monoclinic Al2Ga2Se3STe2 in Cm, 1:1 superlattice
functional: HSE
avg. distance from Al to its 4 NNs: 2.433 angstrom
avg. distance from Ga to its 4 NNs: 2.471 angstrom

orthorhombic AlGaSe3 in Pmm2, 2:2 superlattice
functional: HSE
avg. distance from Al to its 4 NNs: 2.408 angstrom

monoclinic Sc2AlGaN4 in Pm, 2:2 superlattice
functional: GGA-PBEsol
avg. distance from Al to its 4 NNs: 1.921 angstrom
avg. distance from Ga to its 4 NNs: 1.960 angstrom